Calculated properties

When Ag2InScSe3S (#1) is calculated with PET-MAD-S 1.6 (machine-learned potential), the bulk modulus is 47 GPa.
When Y6Zn3Al2Ga (#71) is calculated with DFT (PBEsol), the bulk modulus is 69 GPa.
We ran rVV10 on Y2AlInCl8 (#2) and found that its bulk modulus is 21 GPa.
When Nb3Au (Pm-3n) is calculated with DFT (PBEsol), the bulk modulus is 202 GPa.